First-principles data

r2SCAN, of the electrons alone, at long wavelengths run on Ruddlesden-Popper Ba2SnO4 (I4/mmm) finished: birefringence δ = 0.027, refractive index = 1.997
r2SCAN meta-GGA run on LaBiTe (P4/nmm) finished: magnetic moment per atom = 0.0 μB per atom
HSE06 hybrid DFT run on Bi16O16(SO3)7(SeO3) (P1) finished: E_f = -1.2 eV per atom
the study of a defect (r2SCAN, against HSE06's band edges) run on GaAl7O12 (R-3), Mn replacing Ga (Mn_Ga) finished: defect formation energy at mid-gap under the most favorable growth conditions = 0.35 eV
DFT (PBEsol) run on Ta5Si3N (P63/mcm), (0001) surface finished: workfunction = 3.8 eV
r2SCAN meta-GGA run on TaW4 (I4/m), (1 2 1) surface plane finished: surface energy per unit area = 3.4 J m-2
r2SCAN meta-GGA run on ZrAs2 (Pnma), (2 1 0) surface plane finished: workfunction = 4.5 eV
r2SCAN+rVV10 run on Pb23ZnO24 (Amm2), (0 1 1) surface plane finished: surface energy per unit area = 0.5 J m-2
r2SCAN+U run on Sr2CuF6 (Cmce) finished: calculated density = 4.37 g/cm³, formation energy ΔEcp relative to the most competing phases = 3 meV/atom; vs observed: Sr2CuF6 (P-4b2): density = 4.36 g/cm³ (X-ray density, X-ray powder diffraction)
the study of a defect in HSE06 (with r2SCAN+rVV10's lattice and size correction) run on 2H-WS2, Fe interstitial (Fe_i) finished: HSE06 donor charge transition level below the conduction band minimum = 0.16 eV, depth of the deepest CTL from the closest band edge (HSE06 hybrid functional) = 0.16 eV
r2SCAN+rVV10 run on K2NiF4-type Rb2ZnF4 (I4/mmm) finished: K0 = 51 GPa
r2SCAN meta-GGA run on SrRuO4 (I41/a), (001) surface finished: surface energy per unit area = 0.4 J m-2
rev-vdW-DF2 run on CaH (P4/nmm) finished: elongation of the equilibrium crystal shape = 1, flatness of the Wulff construction = 1.03, weighted surface energy γ̄ (Wulff shape) = 0.55 J m-2, E_f of a 5 nm nanoparticle = -0.368 eV per atom
r2SCAN meta-GGA run on Hf2CuSi4 (Cmcm) finished: K0 = 140 GPa
r2SCAN meta-GGA run on GdNi2Sn2 (P4/nmm), (112) surface finished: surface energy per unit area = 1.2 J m-2
r2SCAN meta-GGA run on Nd4PTe3 (Cmmm) (remark: 4f moments left out) finished: magnetic moment per atom = 0.0 μB per atom
r2SCAN meta-GGA run on Mg2Pt3Ga (R-3m) finished: calculated density = 11.74 g/cm³, formation energy ΔEcp relative to the most competing phases = 46 meV/atom, atomization energy per atom = 4.69 eV per atom, total density of states (TDOS) at EF = 0.23 per eV per atom
HSE06 hybrid DFT run on double perovskite Sr2SmBiO6 (remark: 4f levels left out) finished: calculated energy band gap = 3.8 eV
r2SCAN meta-GGA run on NiFeV4O12 (C2/m) finished: E_f = -2.3 eV per atom
r2SCAN meta-GGA run on Zr3Co8Cu (R3m) finished: magnetic moment per atom = 0.8 μB per atom
LDA against the same mixture relaxed again run on CaCu9Ga2 (I41/amd), compare: mixture finished: energy above the competing phase assemblage in the local-density approximation = 22 meV/atom
r2SCAN meta-GGA run on HfSn2O6 (Pnnm) finished: calculated density = 7.70 g/cm³, formation energy ΔEcp relative to the most competing phases = 17 meV/atom, atomization energy per atom = 5.82 eV per atom
HSE06 hybrid DFT run on LuBi(BO3)2 (R-3) finished: magnetic moment per atom = 0.0 μB per atom
r2SCAN meta-GGA run on SrEuO2 (R-3m) (remark: the magnetic order is undecided) finished: magnetic moment per atom = 1.8 μB per atom